Calculated properties

crystal	space group	case	method	remark	result
TaSe2	-	sheet, +1.5% uniaxial strain along a shortest lattice vector, other dimensions held	PBEsol	-	density of states within about 0.2 eV of the Fermi energy 0.788 states/eV per atom; E_strained − E_unstrained 2.415 meV/atom; uniaxial membrane stress (negative in compression) 1.492 N/m
HgZnK4Cl8	Pm	-	r²SCAN+rVV10	doubtful: it includes the strain energy of another functional's geometry	ΔH_f -1.8 eV atom⁻¹